## cubic Sr7La (space group Fm-3m, No. 225)
r2SCAN results
G: 8.2 GPa
Young modulus: 20.4 GPa
Poisson's coefficient ν: 0.25
density: 2.86 g/cm3
B: 13.5 GPa
universal anisotropy index A^U: 2.7